Calculated properties

## α-cristobalite SiO2(101) with 4.9 single silanols per nm², band of the O-H stretch of OH bonded to Hf (the highest in wavenumber of 3 such; one mode per cell) at the reacting site after the step O-HfCl(OH)2* + H2O → O-Hf(OH)3* + HCl (earlier: HfCl4 binds at O-H and loses Cl as HCl, then H2O replaces the grafted group's Cl with OH, releasing HCl (twice)), 1.6 nm² cell
rev-vdW-DF2 results
remark: not checked against measurements; the product may have lower forms
IR intensity per cell from the dynamic dipole normal to the surface: 100 km/mol

## Ir(111) with no preadsorbed species, band of the bend of IrH bonded to 9 Ir and Si (mixed with the Si-Cl stretch of Cl bonded to Ir and Si; the lower in wavenumber of 2 such; one mode per cell) at the reacting site before the step SiH2Cl* → SiH2* + Cl* (earlier: SiH2Cl2 dissociates at its bond to Cl), computational cell 1.0 nm² in area
DFT-PBEsol results
remark: not checked against measurements; one H had left the Si atom beforehand, which the equation doesn't show
IR intensity per cell from the dynamic dipole normal to the surface: 0.2 km/mol

## amorphous Si3N4 with 4.3 NH2 and 4.3 NH per nm², band of the N-H stretch of NH bonded to Hf and Si (one mode per cell) at the reacting site after the step N-H* + HfCl4 → N-HfCl3* + HCl, 1.2 nm² cell
DFT-PBEsol results
remark: not checked against measurements; one small patch, and a learned potential made the glass; the product may have lower forms
IR intensity per cell from the dynamic dipole normal to the surface: 1.8 km/mol

## otherwise clean Si0.25Ge0.75(001)-2×1, band of the bend of SiH bonded to two Ge and Si (the lower in wavenumber of 2 such; one mode per cell) at the reacting site before the step Cl* + H* → HCl(g) (at neighbouring atoms of two dimers in one row (Si-Cl and Si-H)), computational cell 2.5 nm² in area
DFT-PBEsol results
remark: not checked against measurements
IR intensity per cell from the dynamic dipole normal to the surface: 0.0 km/mol

## otherwise hydrogen-terminated Ge(110) surface, band of the antisymmetric Ge-H stretch of GeH3 bonded to Ge (2 modes per cell) at the reacting site before the step GeH3* → GeH* + H2(g) (at two bonded surface atoms (Ge-GeH3 and Ge-H)), computational cell 1.4 nm² in area
rev-vdW-DF2 results
remark: not checked against measurements
IR intensity per cell from the dynamic dipole normal to the surface: 0.8 km/mol

## adsorbate-free (-111) face of monoclinic-phase HfO$_{2}$, band of the symmetric Hf-O stretch of O bonded to two Hf (one mode per cell) at the reacting site after the step HfCl3* → HfCl2* + Cl* (earlier: HfCl4 dissociates at its bond to Cl), computational cell 1.3 nm² in area
DFT-PBEsol results
remark: not checked against measurements; the product may have lower forms; rough, from few k-points
sum of the two in-plane components of the infrared intensity per cell: 110 km/mol

## amorphous InGaZnO$_{4}$ with 6.9 OH/nm², band of the Mo-O stretch of O bonded to Ga and Mo (mixed with the Ga-O stretch of O bonded to Ga and Mo; bend of OH bonded to two Zn; one mode per cell) at the reacting site before the step O-H* + O-MoO2Cl* → (O)2MoO2* + HCl (earlier: MoO2Cl2 binds at O-H and loses Cl as HCl), computational cell 1.2 nm² in area
DFT-PBEsol results
remark: not checked against measurements; one small patch, and a learned potential made the glass; rough, from few k-points
sum of the two in-plane components of the infrared intensity per cell: 770 km/mol

## otherwise H-covered 4H-SiC(11-20), band of the Si-H stretch of SiH3 bonded to C (the higher in wavenumber of 2 such; one mode per cell) at the reacting site after the step SiH4(g) → SiH3* + H* (at two bonded surface atoms (bare Si and bare C)), 1.1 nm² cell
r2SCAN+rVV10 results
remark: not checked against measurements; the product may have lower forms
IR intensity per cell from the dynamic dipole normal to the surface: 13 km/mol

## Si$_{0.5}$Ge$_{0.5}$(100) dimer row with OH on Si and H on Ge in every dimer, alternating side to side, band of the skeletal bend at Si bonded to three C and O (mixed with the motion of the slab's own bonds; one mode per cell) at the reacting site after the step O-H* + SiMe3(NMe2) → O-SiMe3* + HNMe2, computational cell 1.2 nm² in area
DFT-PBEsol results
remark: not checked against measurements; one random arrangement of the alloy; the product may have lower forms; rough, from few k-points
sum of the two in-plane components of the infrared intensity per cell: 1.0 km/mol

## NH$_{2}$/H-terminated Si(100)-(2×1) (one of each per dimer, all NH$_{2}$ on the same side of the dimer row), band of the rock of CH3 bonded to N (mixed with the rock of CH3 bonded to C; rock of CH2 bonded to C and N; the higher in wavenumber of 2 such; 3 modes per cell) at the reacting site after the step N-H* + Hf(NEtMe)4 → N-Hf(NEtMe)3* + HNEtMe, computational cell 1.2 nm² in area
r2SCAN+rVV10 results
remark: not checked against measurements; the product may have lower forms
IR intensity per cell from the dynamic dipole normal to the surface: 9.1 km/mol

## AlN(10-10) slab with a single H adsorbed on every top-layer N and a single NH$_{2}$ on every top-layer Al, band of the bend of NH bonded to Al and Hf (mixed with the antisymmetric Hf-N stretch of NH2 bonded to Hf; the lower in wavenumber of 2 such; one mode per cell) at the reacting site after the step N-H* + N-Hf(NH2)3* → (N)2Hf(NH2)2* + NH3 (earlier: HfCl4 binds at N-H and loses Cl as HCl, then NH3 replaces the grafted group's Cl with NH2, releasing HCl (three times)), computational cell 0.9 nm² in area
r2SCAN+rVV10 results
remark: not checked against measurements; the product may have lower forms
IR intensity per cell from the dynamic dipole normal to the surface: 0.3 km/mol

## Mo(110) with no preadsorbed species, band of the rock of CH3 bonded to C (4 modes per cell) at the reacting site after the step Ru(dmbd)(CO)3 → Ru(dmbd)(CO)2* + CO* (dmbd = 2,3-dimethylbutadiene), computational cell 1.1 nm² in area
DFT-PBEsol results
remark: not checked against measurements; the product may have lower forms
IR intensity per cell from the dynamic dipole normal to the surface: 13 km/mol